First-principles data

compound  space group  system  method  result
Fe1 Ga1 Ir2  Cmcm  -  DFT-r2SCAN  formation energy -0.3 eV per atom
Hg1 Pt1  P6/mmm  (0001) surface plane  DFT-r2SCAN  surface energy 0.9 J/m²
C1 Mn1 V1  P2$_{1}$2$_{1}$2  -  DFT-r2SCAN  shear modulus 103 GPa; Young's modulus 255 GPa
Ir1 Pt1 S5 Zr1  P$\bar{1}$  -  r2SCAN+rVV10  density 6.64 g/cm³; energy above competing phases 112 meV/atom; cohesive energy 5.28 eV/atom
KAlSiSe4  I222  -  diffusion Monte Carlo on cohesion (with LDA's fixed nodes, against r2SCAN+rVV10)  correction by diffusion Monte Carlo to the cohesive energy -0.04 eV per atom
F2 Mg1 Mn2 Na2 P2  I4/mmm  -  HSEsol  net magnetic moment 0.0 μB per atom
Li2 Mn1 O8 Sn3  R$\bar{3}$m  -  r2SCAN+U  volume 12 Å³ per atom
Bi1 S1 Sb1  P4/nmm  -  r2SCAN+rVV10  volume 26 Å³ per atom